First-principles data

With HSE06, we obtain for GaAl2InAsSb3 (Pm, no. 6) a harmonic mean of the directional hole effective masses of 0.142 m_e and a formation energy referenced to the Pm phases of InAl3AsSb3 and InGa3AsSb3 of -8.876 meV/atom.

Calculations on La2CF2 (P-3m1, no. 164) with PET-MAD-S 1.6 (machine-learned potential) yield a lowest zone-center optical phonon frequency (negative if imaginary) of 87.52 1/cm, an average κ_L at 300 K of 2.233 W m-1 K-1, a κ_L perpendicular to c at 300 K of 2.294 W m-1 K-1, a κ_L,c(300 K) of 2.110 W m-1 K-1 and an average κ_L at 300 K (isotopically pure) of 2.233 W m-1 K-1.

Calculations on Al3InAsSb3 (R3m, no. 160) with HSE06 yield a K_0 of 56 GPa.

Calculations on zinc-blende gallium(III) antimonide (applied [110]–[001] shear of +2.25%) with HSE06 yield a calculated minimum direct energy gap of 0.677 eV. Experimentally, unstrained GaSb (sphalerite, F-43m) has a band gap of 0.7 eV.

Calculations on ZnRu3SiGe (I4/mmm, no. 139) with vdW-DF-cx (remark: doubtful: it includes the strain energy of another functional's geometry) yield an E_form of -0.3 eV per atom.

With PBEsol, we obtain for wurtzite aluminium arsenide (P63mc, no. 186) (-1.2% [0001] uniaxial strain) a calculated minimum direct energy gap of 1.610 eV. Measurements on unstrained AlAs (cubic, F-43m) find a smallest direct gap of 2.95 eV.

With r2SCAN, we obtain for Pb2GeSiTe8 (C2/m, no. 12) (remark: without LO-TO splitting) an ω_max(Γ) of 219 1/cm.

With HISS, we obtain for TaCaN2 (R-3m, no. 166) a lowest zone-center optical phonon frequency (negative if imaginary) of 175.2 1/cm.